{"formula": "KLa12Ag3Ge4S28", "sg": "P3", "case": "(10-12) surface", "xc": "DFT-r2SCAN", "remark": "perhaps lowered by a distortion", "surface energy [J/m²]": 0.66}